Task: estimate the DFT (r2SCAN) result for Ag2SiTe3 (Cc).
Answer: effective mass of electrons 0.10 m0

Q: What does HSE06+D3 give for triclinic C$_{10}$H$_{14}$O$_{4}$Pt (P$\bar{1}$) (under 4 GPa)?
A: The effective mass of electrons is 2.01 m0.

Task: estimate the DFT (LDA) result for Al2SeS (P21/m) (remark: doubtful).
Answer: effective mass of electrons 0.40 m0

Task: estimate the DFT (LDA) result for 2H-SnS2 (P-3m1) (+2.4% shear strain between [1-100] and [11-20]).
Answer: effective mass of electrons 0.42 m0

Task: estimate the DFT (PBEsol) result for monoclinic BaMnSb$_{2}$O$_{8}$ (C2/m) (remark: doubtful).
Answer: effective mass of electrons 1.10 m0

Q: What does rSCAN give for cubic MgBe$_{3}$Se$_{4}$ (P$\bar{4}$3m) (+3% biaxial (001) strain at constant perpendicular cell length)?
A: The effective mass of electrons is 0.43 m0.

Task: estimate the DFT (PBEsol) result for hexagonal CsAcTe$_{2}$ (P6$_{3}$/mmc).
Answer: effective mass of electrons 0.48 m0

Task: estimate the DFT (r2SCAN) result for monoclinic CdTe$_{2}$O$_{5}$ (C2/c).
Answer: effective mass of electrons 0.42 m0

Q: What does DFT (r2SCAN) give for tetragonal Ba$_{4}$Bi$_{2}$Se (I4/mmm)?
A: The effective mass of electrons is 0.12 m0.

Task: estimate the DFT (PBEsol) result for KRb₅Ag₂Br₄ (No. 12).
Answer: effective mass of electrons 0.67 m0

Task: estimate the vdW-DF-C09 result for monoclinic AgAl$_{2}$S$_{3}$I (Cm).
Answer: effective mass of electrons 0.24 m0

Task: estimate the DFT (r2SCAN) result for InVO$_{4}$-V (+0.8% isotropic strain within the (001) plane).
Answer: effective mass of electrons 2.48 m0

Q: What does DFT (r2SCAN) give for trigonal LaYCN$_{2}$O$_{2}$ (P3m1) (remark: doubtful)?
A: The effective mass of electrons is 0.92 m0.

Task: estimate the rMS-RPBEl result for monoclinic C$_{4}$H$_{7}$N$_{3}$Te$_{2}$ (P2$_{1}$/c) (remark: doubtful: the cells may differ in a second way, such as a distortion that only some of them made, so their differences needn't come from the stated change).
Answer: effective mass of electrons 0.36 m0

Task: estimate the DFT (r2SCAN) result for a sheet of Mo2S2SeTe (+0.8% biaxial strain in its plane).
Answer: effective mass of electrons 0.50 m0

Task: estimate the DFT (r2SCAN) result for Pb₂Zn₂KRb₃ (Pm) (-2.25% biaxial strain in (001), no Poisson relaxation).
Answer: effective mass of electrons 0.50 m0

Q: What does DFT (r2SCAN) give for monoclinic HfZrTi$_{2}$O$_{8}$ (Cm)?
A: The effective mass of electrons is 0.94 m0.

Q: What does vdW-DF3-opt2 give for triclinic C$_{16}$H$_{10}$ZnN$_{4}$O$_{2}$ (P$\bar{1}$) (under 3 GPa) (remark: doubtful)?
A: The effective mass of electrons is 5.51 m0.

Task: estimate the DFT (LDA) result for hexagonal Ga$_{4}$Se$_{3}$S (P6$_{3}$mc) (under 6 GPa).
Answer: effective mass of electrons 0.33 m0

Task: estimate the DFT (PBEsol) result for LiHTe (Pmc21) (+2.25% biaxial strain in the (100) plane) (remark: doubtful).
Answer: effective mass of electrons 0.50 m0

Task: estimate the DFT (LDA) result for cubic BaTiO3 (Pm-3m) (at 8 GPa).
Answer: effective mass of electrons 0.53 m0
As measured, BaTiO3 (phase not stated) at ambient pressure has an electron mass of 10 m_e (smallest effective mass, slightly oxygen-deficient).

Q: What does r²SCAN+rVV10 give for trigonal Mn$_{2}$GeBr$_{6}$ (P$\bar{3}$1c) (remark: doubtful)?
A: The effective mass of electrons is 4.74 m0.

Task: estimate the r²SCAN+D3(BJ) result for orthorhombic C$_{2}$N$_{2}$S$_{3}$ (Pnma) (under 2 GPa).
Answer: effective mass of electrons 0.73 m0

Q: What does hybrid DFT (HSE06) give for MgZn3S4 (P-43m)?
A: The effective mass of electrons is 0.21 m0.